First-principles data

* the Σ41 (443)[1-10] symmetric tilt grain boundary in fcc Ir: r2SCAN meta-GGA (remark: a lower structure may exist) min. Ir-Ir interatomic distance, d_min 2.47 Å